Simulation summary

substrate-free ZrO$_2$ film with a thickness of 8 cation layers, cut parallel to the (101) plane of the polar Pca21 crystal, polar direction c, strained +1.5% along both in-plane directions, compensating ions added per 38 Å² cell: 1 OH⁻ on the positive side, 1 H⁺ on the negative side
functional: HSE06 on r²SCAN+rVV10 geometries
remark: this method missed its lab check; sensitive to the arrangement of H; the k-mesh can miss a band edge
ionisation energy from the bulk band edge (polarisation's positive face): 8.25 eV
ionisation potential from the bulk valence band maximum at the negatively polarised face: 6.59 eV